DFT results

LDA (VWN) gives Ir4Sn3Pb5 in P-43m (remark: doubtful: it includes the strain energy of another functional's geometry) an energy of mixing from IrSn2 and IrPb2 in the Fm-3m structure of 18.33 meV/atom.